According to rev-vdW-DF2//r2SCAN+rVV10, the reaction Si* + F* + HCl(g) → SiCl* + HF(g) at a top Si atom (originally bonded to 3 O and 1 F) on amorphous-phase SiO₂, θ(F) = 4.1 nm⁻² (lateral cell area of 1.45 nm²) (remark: not checked against measurements; one patch of a glass that a learned potential made) has a ligand-uptake reaction energy of 0.52 eV.